DFT results

DFT-r2SCAN gives a Ga atom (bonded to 5 O and 1 H; to 5 O without the defect; 1.95 Å from the defect) at an O vacancy holding one H (charge -1; as H on metal; the missing O was bonded to 2 Ga and 2 Zn; nearest metals Zn at 2.0 Å, Ga at 2.0 Å, Zn at 2.0 Å, Ga at 2.4 Å and Zn at 3.3 Å) in amorphous InGaZnO4 (remark: such values missed their lab check; a learned potential made the glass; metals trap two of the electrons, and in HSE06 such forms are almost never as stable as charge +1) a ⁷¹Ga QCC (C_Q) of -18.5 MHz and a η<sub>Q</sub> of 0.69.